Simulation summary

Hf₂TiGeO₈ in C222 / evGW0@PBEsol / computed bandgap energy 5.60 eV
Y₆AsPS₄ in C2/m / optB86b-vdW (remark: doubtful: it includes the strain energy of another functional's geometry) / ΔE_mix vs. P3̄m1 Y₃AsS₂ and P3̄m1 Y₃PS₂ 1.070 meV per atom
Ca₂ZnH₃O₃F₃ in Cm / HSE06 (remark: doubtful: it includes the strain energy of another functional's geometry) / ΔE_mix vs. R3m CaHOF and R3m ZnHOF 6.309 meV per atom
LaZr₂Ir₂ in I4/mmm, external pressure of 1 GPa / r2SCAN / V/N 22.7 Å3/atom
HfZr₃Nb₄N₄ in I4mm / MACE-MPA-0 (machine-learned potential) / bulk modulus B0 228 GPa
TaNb in Cmme / r2SCAN / volumetric mass density 12.60 g cm⁻³ / mean nearest-neighbour (NN) spacing 2.857 Å / lattice parameter along the a axis 3.307 Å / b 4.671 Å / unit cell dimension c 9.343 Å / mean Nb-site bond distance (CN = 14) 3.054 Å
Zr3AlC in Pm-3m / PET-OMat-S (machine-learned potential) / bulk modulus B0 132 GPa
MgYCuAsP in Cm / MACE-MPA-0 (machine-learned potential) / isotropic aggregate VS 2.874 km/s / Debye temperature ΘD from the average sound velocity 349.9 K
HfNb₂Mo₃ in Amm2 / PBEsol / bulk modulus B0 204 GPa
CuSiTe3 in R-3 / rVV10 / DOS near EF (about ±0.4 eV) 0.672 states/eV per atom / highest phonon frequency at q = 0 for the cell used in the calculation 442.3 cm^-1
HgZn4S5 in I-4, +1.6% biaxial strain in the (001) plane / r2SCAN / E(ε) − E(0) 2.638 meV per atom / mean biaxial stress (tension positive) 1.259 GPa
La₃PS₂ in C2/m / PET-OMAD-S (machine-learned potential) / V/N 25.3 Å3/atom
LaBiFe₂O₆ in R32 / PBEsol (remark: doubtful) / V/N 11.2 Å3/atom
TiNbAl in P6₃/mmc / rev-vdW-DF2 / lowest optical phonon frequency at Γ (imaginary shown as negative) 116.6 cm^-1
Ba₄AsI₅ in C2/m / HSE06 / formation enthalpy -1.94 eV atom⁻¹
Ge3Si11 in R3m / GFN1-xTB (tight binding) / V/N 22.4 Å3/atom